First-principles data

compound	symmetry	theory	E_f [eV per atom]
InLaSe2	#38	DFT-LDA	-1.40